Calculated properties

1. monoclinic Ba(OH)2·H2O (Pm): PET-MAD, quasi-harmonic to first order (on a structure that the potential relaxed and DFT didn't) mean linear thermal expansion at 300 K by a learned potential 18.7 10⁻⁶/K, mean Grüneisen parameter at 300 K by a learned potential 0.96
2. NaFe2F6 (P312): a learned potential, quasi-harmonic to first order, on a structure that the potential relaxed and DFT didn't mean linear thermal expansion at 300 K by a learned potential 21.6 10⁻⁶/K, mean Grüneisen parameter at 300 K by a learned potential 0.88, thermal pressure coefficient at 300 K by a learned potential 2.42 MPa/K, thermal expansion along a at 300 K by a learned potential 5.5 10⁻⁶/K, thermal expansion along b at 300 K by a learned potential 5.5 10⁻⁶/K, thermal expansion along c at 300 K by a learned potential 53.9 10⁻⁶/K